First-principles data

crystal, case, theory, remark, result
Ga₂O₃ with an amorphous structure, "Ga atom (bonded to 5 O; to 6 O without the defect; 1.75 Å from the defect) at an O vacancy (charge 0; the missing O was bonded to 3 Ga; nearest metals Ga at 1.6 Å, Ga at 1.7 Å, Ga at 1.8 Å, Ga at 3.2 Å and Ga at 3.4 Å)", r2SCAN meta-GGA, such values missed their lab check; a learned potential made the glass, ⁷¹Ga C_Q -10.0 MHz; EFG asymmetry parameter η 0.79
amorphous In-Ga-Zn oxide (In:Ga:Zn = 1:3:2), "Ga atom (with a share of the trapped electrons; neighbours O at 1.86, 1.90, 1.91 and 2.10 Å; nearest metal In at 2.74 Å; 1.76 Å from the defect) at an O vacancy (charge 0; the missing O was bonded to 1 In and 2 Ga; nearest metals Ga at 1.8 Å, In at 1.8 Å, Ga at 2.8 Å, Ga at 3.3 Å and Zn at 3.3 Å)", r2SCAN meta-GGA, such values missed their lab check; a learned potential made the glass, ⁷¹Ga C_Q 22.4 MHz; EFG asymmetry parameter η 0.79
amorphous gallium zinc oxide with an atomic Ga:Zn ratio of 1:1, "Ga atom (bonded to 4 O at 1.83 to 1.92 Å), defect-free, quenched sample 4", LAK on r2SCAN geometries, such values missed their lab check; a learned potential made the glass, ⁷¹Ga C_Q 13.3 MHz
amorphous gallium zinc oxide with an atomic Ga:Zn ratio of 1:5, "Ga atom (bonded to 4 O; 3.76 Å from the defect) at an O vacancy holding one H (charge +1; as H on metal; the missing O was bonded to 1 Ga and 3 Zn; nearest metals Ga at 1.8 Å, Zn at 2.1 Å, Zn at 2.6 Å, Zn at 2.8 Å and Ga at 3.2 Å)", r2SCAN meta-GGA, "such values missed their lab check; a learned potential made the glass; the sign means little, as η is near 1", ⁷¹Ga C_Q 9.1 MHz; EFG asymmetry parameter η 0.92
amorphous In-Ga-Zn oxide (In:Ga:Zn = 2:1:3), "Ga atom (bonded to 4 O; 2.45 Å from the defect) at an O vacancy holding one H (charge -1; as H on metal; the missing O was bonded to 2 In and 1 Ga; nearest metals In at 1.9 Å, Ga at 1.9 Å, In at 2.4 Å, Zn at 2.6 Å and Zn at 3.3 Å)", LAK on r2SCAN geometries, "such values missed their lab check; a learned potential made the glass; it may ionize in a larger cell; metals trap two of the electrons, and in HSE06 such forms are almost never as stable as charge +1", ⁷¹Ga C_Q 14.4 MHz
amorphous gallium zinc oxide with an atomic Ga:Zn ratio of 2:1, "Ga atom (bonded to 5 O; to 4 O without the defect; 2.98 Å from the defect) at interstitial H (charge -1; as H on metal; nearest metals Ga at 1.6 Å, Zn at 1.8 Å, Ga at 3.0 Å, Ga at 3.1 Å and Ga at 3.2 Å)", LAK on r2SCAN geometries, such values missed their lab check; a learned potential made the glass; usually not the lowest form at this charge; includes a lasting rearrangement of the glass, ⁷¹Ga C_Q -16.1 MHz
amorphous In-Ga oxide (In:Ga = 1:2), "Ga atom (bonded to 5 O; 3.36 Å from the defect) at an O vacancy holding one H (charge +1; as H on metal; the missing O was bonded to 1 In and 3 Ga; nearest metals Ga at 1.9 Å, Ga at 1.9 Å, Ga at 2.2 Å, In at 2.3 Å and Ga at 3.4 Å)", LAK on r2SCAN geometries, such values missed their lab check; a learned potential made the glass, ⁷¹Ga C_Q 14.6 MHz
amorphous In-Ga oxide (In:Ga = 1:5), "Ga atom (bonded to 5 O; 4.00 Å from the defect) at interstitial H (charge -1; as H on metal; nearest metals Ga at 1.6 Å, Ga at 2.1 Å, In at 2.9 Å, Ga at 3.0 Å and Ga at 3.0 Å)", r2SCAN meta-GGA, such values missed their lab check; a learned potential made the glass; usually not the lowest form at this charge, ⁷¹Ga C_Q -23.7 MHz; EFG asymmetry parameter η 0.63
amorphous indium gallium oxide with an atomic In:Ga ratio of 3:1, "Ga atom (bonded to 4 O; 3.43 Å from the defect) at an O vacancy (charge +2; the missing O was bonded to 2 In and 1 Ga; nearest metals Ga at 2.0 Å, In at 2.5 Å, In at 3.0 Å, In at 3.2 Å and Ga at 3.4 Å)", HSE06 on r2SCAN geometries, such values missed their lab check; a learned potential made the glass; includes a lasting rearrangement of the glass, ⁷¹Ga C_Q 20.6 MHz
amorphous In-Ga-Zn oxide (In:Ga:Zn = 2:3:1), "Ga atom (bonded to 4 O; 3.51 Å from the defect) at an O vacancy holding two H (charge +2; as one H on metal and a hydroxyl; the missing O was bonded to 2 In and 2 Ga; nearest metals Ga at 1.9 Å, Ga at 2.4 Å, In at 2.5 Å, In at 3.0 Å and In at 3.4 Å)", LAK on r2SCAN geometries, such values missed their lab check; a learned potential made the glass, ⁷¹Ga C_Q 13.6 MHz
amorphous gallium zinc oxide with an atomic Ga:Zn ratio of 5:1, "Ga atom (bonded to 4 O at 1.80 to 1.88 Å) (the lower in coupling of 2 such), defect-free, quenched sample 4", r2SCAN with semicore states, such values missed their lab check; a learned potential made the glass, ⁷¹Ga C_Q 15.3 MHz
amorphous InGaZnO_x (In/Ga/Zn molar ratio 1/4/1), "Ga atom (bonded to 6 O at 1.88 to 2.20 Å), defect-free, quenched sample 7", r2SCAN with semicore states, "such values missed their lab check; a learned potential made the glass; the sign means little, as η is near 1", ⁷¹Ga C_Q -20.4 MHz